a (010)-oriented AgAl3 surface [Pmmn, No. 59] (8.0 Å film) was studied in HSE06, where its computed band gap equals 0.00 eV. Sc2PdCu2 [P4/mbm, No. 127] was studied in HSEsol, where its DOS near EF (about ±0.2 eV) equals 0.611 states/eV per atom. Within r²SCAN, a Vac_Al× center (site 4 of 4) in Sc3HfAl8 [Cm, No. 8] (36-atom cell) is found to have a mean outward displacement of first-shell atoms from the defect site of -0.117 Å and a largest atomic shift in the host crystal of 0.175 Å. Mo substituting for Ge in rutile GeO2 [P42/mnm] (1 in 8) was studied in PBEsol (remark: doubtful: the cell isn't fully relaxed), where its substitution energy equals 0.44 eV. Mo substituting for Ta in Ca2LaTaO6 [R-3] (1 in 7) was studied in r²SCAN+D3(BJ)-ATM, where its substitution energy equals 4.20 eV. A Mn_Fe center in FePS [P21/c, No. 14] (1 in 12) was studied in r²SCAN, where its net spin magnetic moment per cell equals 1 μ_B and its maximum site-projected spin moment equals 1.444 μ_B. Within r²SCAN, a Sb_Sn center (site 2 of 3) in Sn5Te7 [P-3m1, No. 164] (1 in 15) (remark: doubtful: it includes the strain energy of another functional's geometry) is found to have a substitution energy of 0.31 eV. Within HISS, a (010)-oriented Sr2PbSnO6 surface [P21/c, No. 14] (8.8 Å film) is found to have a computed direct band gap of 2.780 eV. Within r²SCAN, Cs4IrRhBr10 [I4/mmm, No. 139] (remark: doubtful: it includes the strain energy of another functional's geometry) is found to have a Cs2RhBr5–Cs2IrBr5 mixing energy (P4/mmm endmembers as reference) of -3.711 meV/atom. Within r²SCAN, an As_S center in Be2SSe [I-42d, No. 122] (1 in 8) is found to have a unit-cell edge length a of 5.008 Å, a cell parameter along the c axis of 10.20 Å, an average distance from the impurity site to the 4 nearest atoms of 2.230 Å and a relative change in volume per atom of 1.111 %. A Mg_Al center in Ti5Al2C3 MAX phase (1 in 8) was studied in HISS, where its DOS near EF (about ±0.4 eV) equals 0.247 states/eV per atom. A Fe_Co× center in FeCoGa [I4mm, No. 107] (27-atom cell, from the pure elements) was studied in r²SCAN (remark: doubtful), where its formation enthalpy equals 0.17 eV.